| Crystal | Symmetry | System | Method | Strain energy E_s [meV atom⁻¹] | Average in-plane normal stress (+ tensile, − compressive) [GPa] |
|---|---|---|---|---|---|
| tetragonal Ag₅FCl₄ | I4/mmm | (001)-plane biaxial strain: -1.2% | GGA-PBEsol | 1.325 | -0.774 |